formula & symmetry & case & functional & remark & result \\
\hline
fcc Cu(111) / D022 Al3V(112) junction & - & stack order bottom → top, 19:4 coincidence-lattice match, strained by at most 2%, twist angle 23° between consecutive crystals' close-packed rows & LDA + Landauer transport & the same calculation in r2SCAN missed its lab check on sharp joins of pure metals; an idealized interface; sensitive to the cell, as the crystal has few channels; its magnetic state is unsure & spin-up resistance-area product 18.4 fΩ m²; spin-down specific resistance 18.3 fΩ m² \\
the gas-phase dissociative ionization e⁻ + Mg(OH)(OMe) → Mg(OMe) + OH⁺ + 2 e⁻ & - & - & r2SCAN-D4//ωB97X-D3(BJ) & not checked against measurements & thermodynamic threshold (T = 0 K) 17.43 eV \\
rock-salt magnesium oxide & - & vanadium at the Mg position, neutral defect with 3 unpaired electrons, concentration 1 × 10²⁰ cm⁻³ & PBEsol (partly with r2SCAN force constants) + T-matrix and Boltzmann transport & the same calculation in r2SCAN missed its lab check; leaves out scattering by the defect's spin or reorientation & ⟨τph-def⁻¹⟩ at 2 THz (mass difference only) 0.14 ns⁻¹; ⟨τph-def⁻¹⟩ at 3 THz (mass difference only) 0.91 ns⁻¹; ⟨τph-def⁻¹⟩ at 4 THz (mass difference only) 4.4 ns⁻¹; ⟨τph-def⁻¹⟩ at 6 THz (mass difference only) 86 ns⁻¹; ⟨τph-def⁻¹⟩ at 8 THz (mass difference only) 38 ns⁻¹; ⟨τph-def⁻¹⟩ at 12 THz (mass difference only) 16 ns⁻¹ \\
NH2O⁻-induced splitting of the Si–N bond of the water-solvated silicon nitride cluster Si(NH2)3-NH2 & - & microsolvated by 3 extra waters, 1 mol/L etchant, associative route & LC-ωPBE-D3(BJ)/SMD//B3LYP-D4 & this method missed its lab check; the change with temperature is unreliable; ωB97M-V's Si-N barriers are far below those from measured etch rates & log10 of the per-bond transition state theory rate in s⁻¹ at 80 °C in 1 M etchant 2.7 \\
reaction Co(CH2CHCH2)* → Co* + CH2CHCH2* on Co/Si-terminated CoSi(100) precovered with 15.4 Si per nm² & - & simulation cell of 1.17 nm² in the surface plane & rev-vdW-DF2 & the surface itself rearranges; the layer rearranges into a higher form than its reference, and a lower one may exist & stretched Co-C bond length in the TS geometry (bond breaking) 2.75 angstrom; absolute value of the transition-state imaginary frequency, frozen slab 128 cm-1; net charge on the adsorbate at the saddle point (Bader partitioning) -0.96 e; ΔZPE‡ (forward) -0.02 eV \\
1T-hafnium disulfide & - & B at the Hf position (B_{Hf}), chemical potentials referenced to the elemental phases & HSE06 & a hybrid suits this metal reservoir poorly; not checked against measurements & formation energy with the Fermi level at midgap 5.96 eV; lowest-formation-energy charge state at midgap -1 e; formation energy E_f of the defect with charge +1 for a Fermi level at the top of the valence band 5.68 eV; formation energy E_f of the defect with charge -1 for a Fermi level at the top of the valence band 6.88 eV \\
initially bare Cu(111), after adsorbing 27.3 F per nm² & - & 0.66 nm² cell & r2SCAN+rVV10 & a rebuilt layer, which a real surface needn't reach & initial-state mean Bader charge of the surface copper atoms that go on to bond 1 added F 0.02 e; final-state mean Bader charge of surface copper bonded to 1 added F 0.21 e; ⟨d(Cu–Cu)⟩ of the intact back bonds before modification for surface Cu bonded to 1 of the added F atoms 2.516 angstrom; mean bond distance from surface Cu carrying 1 added F to its back-bonded Cu neighbours, intact bonds, after modification 2.563 angstrom \\
zinc-blende InP & F-43m & Au on In's site, net spin 3 μB at charge +1 and 2 μB at charge 0 & r2SCAN & the spin is unsure; a lower electronic state was found; one charge would lose its carrier to a band; such energies were too low in their lab check & vertical transition energy for radiative electron capture, initial charge state +1 0.93 eV; optical ionization energy (vertical) for hole detrapping from charge +1 0.10 eV \\
MoO2I on Si-terminated Mo3Si(110) & - & - & detailed balance with unit sticking on RPBE//rev-vdW-DF2 & the same calculation in rev-vdW-DF2 missed its lab check on binding energies & log10(k_des/s⁻¹) at 200 °C -13.0; log10(k_des/s⁻¹) at 300 °C -7.4; log10(k_des/s⁻¹) at 400 °C -3.5 \\
3C-silicon carbide & - & Be at the C position (Be_{C}) & DD-RSH-CAM & - & d_min(Be–C), q = +4 1.82 angstrom; Δr(Be) from the lattice site, q = +4 1.90 angstrom; d_min(Be–C), q = +3 1.82 angstrom; Δr(Be) from the lattice site, q = +3 1.90 angstrom; d_min(Be–C), q = +2 1.82 angstrom; Δr(Be) from the lattice site, q = +2 1.88 angstrom \\
WF6 on a Ge(100)-(2×1) slab whose dimers each hold one OH and one H, with all OH on the same side of the row & - & non-dissociative adsorption, θ = 0.78 nm⁻² & rev-vdW-DF2//r2SCAN+rVV10 & not checked against measurements & adsorption energy E_ads (negative = exothermic) -0.70 eV \\
intermediate of the gas-phase ligand exchange Cu(iPr-amd) + SiH3N(CH3)2 → Cu(N(CH3)2) + SiH3N(C(CH3)(NCH(CH3)2))(CH(CH3)2) & - & singlet, with both the old and the new bonds; iPr-amd: N,N'-diisopropylacetamidinate & r2SCAN-D4//ωB97X-D3(BJ) & not checked against measurements & enthalpy relative to the separated reactants at 298 K -121.9 kJ/mol \\
diamond (carbon) & - & Ti interstitial defect (Ti_{i}), neutral defects at 1e20 cm⁻³ & PBEsol (partly with r2SCAN force constants) + T-matrix and Boltzmann transport & the same calculation in r2SCAN missed its lab check; from a small supercell, whose images affect the defect strongly & κL at 200 K 991 W/(m·K); κL at 400 K 387 W/(m·K); κL at 600 K 316 W/(m·K) \\
a-InGaZnO4 model prepared by cooling at 3 K/ps & - & metal with a share of the trapped electrons at an O vacancy (charge 0) & LAK ΔSCF on r2SCAN geometries & not checked against measurements; a learned potential made the glass & mean Ga 2p core-level binding-energy shift over 19 Ga sites (relative to the Ga mean in the defect-free film) -0.42 eV; lower end of the range of Ga 2p binding-energy shifts ΔEb at 19 Ga sites (zero at the Ga mean of the film without defects) -0.93 eV; Ga 2p core-level binding energy shift relative to the Ga average in the defect-free film (maximum over 19 sites where the atom is Ga) 0.11 eV; dispersion (1 s.d.) of gallium 2p core-level shifts among the 19 such sites occupied by gallium 0.28 eV \\
indium arsenide (InAs) & F-43m & Bi replacing As at the coherent twin interface with (111) twin plane, rotational twin, charge state 0 & PBEsol on r2SCAN geometries & not checked against measurements & segregation energy at the site closest to the fault plane (negative = bound) -0.009 eV \\
an O vacancy near the interface of amorphous Al2O3 on amorphous In3GaZn2O8 & - & 0.6 Å into the amorphous In3GaZn2O8 from interface 2, total charge 0, reaction: the O vacancy + H2 → 2 H on its cations & r2SCAN & one path at one site in one model; more than one step, with one saddle converged; the products have a lower arrangement; a lower spin state wasn't relaxed; not checked against measurements & backward barrier 0.91 eV \\
α-cristobalite SiO2 (101) with silanol number αOH = 4.9 nm⁻² (single silanols) & - & Hf atom (in C13H17HfO4; bonded to O and 6 C, and to 2 O of the surface) of the adsorbed product of the step O-Hf(MeCp)2(OMe)* + O3 → O-Hf(MeCp)(OMe)(MeCpO3)* (earlier: Hf(MeCp)2Me(OMe) binds at O-H and loses Me as CH4), 0.61 nm⁻² coverage & r2SCAN ΔSCF on r2SCAN+rVV10 geometries & its lab check passed, but had no case like this; its calibration, in a metal, may not carry over; the product may have lower forms; less sure for a transition metal in a compound & Hf 4f7/2 XPS binding energy referred to the vacuum level of the surface before adsorption and calibrated to a single measured peak 21.92 eV \\
bare Ru(0001) & - & adsorbed product of the step SiH3(NiPr2) → SiH3* + NiPr2*, coverage 0.99 per nm² & r2SCAN on r2SCAN+rVV10 geometries & the product may have lower forms & electron work function (EWF) with adsorbate 3.84 eV \\
wurtzite GaN with Ca on 4.17% of the cation sites and Hf on 4.17% of the cation sites & - & stress-free, one quasi-random Ga44Ca2Hf2N48 cell, uniform polarization reversal through the layered hexagonal structure & r2SCAN & not checked against measurements & polarization switching barrier 419.1 meV per formula unit; energy difference between the reversed and initial states at fixed dopant positions 3.5 meV per formula unit; spontaneous polarization Ps (half the switched charge along c) 128.8 μC/cm² \\
gas-phase reaction Hf(CH3O)3Cp + Si(OH)2(OSiH3)2 → Hf(OSi(OH)(OSiH3)2)(CH3O)3 + CpH & - & second reactant: a molecular model of a geminal silanol; surface modeled: silica & PBE0-D3(BJ)//ωB97X-D3(BJ) & not checked against measurements & enthalpy change of the reaction at 298 K -18.5 kJ/mol \\
tetragonal (P42/nmc) Hf0.5Zr0.5O2 with uncompensated O vacancies on 1.56% of the O sites & - & epitaxially strained to the (111) plane of the polar phase at -2% biaxial strain, in its own lowest-energy orientation, single Hf16Zr16O63 SQS & r2SCAN+rVV10 & not checked against measurements; the tetragonal cell is distorted, and is tetragonal only on average & shortest axis of the pseudocubic unit cell 5.104 angstrom; pseudocubic lattice parameter bpc, with apc ≤ bpc ≤ cpc 5.106 angstrom; longest pseudocubic axis 5.253 angstrom \\
H2S adsorbate on bixbyite Y2O3(111) bearing 9.3 F per nm² from fluorination & - & coverage 0.52 per nm², reacted: split into SH (on Y) and H (on O), 1 S-H bond opened & ωB97M-V//r2SCAN+rVV10 & not checked against measurements; one of several forms of this termination; other products may be lower & reactive adsorption energy from the gas (negative if exothermic) -0.89 eV \\
perovskite SrTiO3 with 3 Ba for Sr in 4 formula units & - & lowest arrangement found, (111) film at +2% biaxial strain, space group Pm, pseudocubic axes a ≤ b ≤ c & PBEsol on r2SCAN+rVV10 geometries & this method missed its lab check; for one orientation of the dopants & clamped-ion permittivity ε∞,a 5.70; ε∞ (E ∥ b) 5.67; cc component of the high-frequency dielectric tensor ε∞ 5.67 \\
substrate-free Hf0.5Zr0.5O2 film 8 cation layers thick, cut parallel to the (100) plane of the tetragonal P42/nmc crystal & - & indexing cell: 3.6 × 3.6 × 5.2 Å, cation order: alternating Hf/Zr planes, surface cell: 2×1, adsorbates: none & r2SCAN+rVV10 & not checked against measurements; it may have no barrier to the lower form; only metastable; the k-mesh can miss a band edge & electron affinity (EA) from the bulk conduction band minimum, higher-vacuum-level face 3.70 eV; bulk-based EA of the surface with the lower E_vac 2.20 eV \\